Simulation summary

| crystal | symmetry | functional | volume [Å³ per atom] |
|---|---|---|---|
| Ir4Bi4Te3S | R3 | HSE06 hybrid DFT | 22.3 |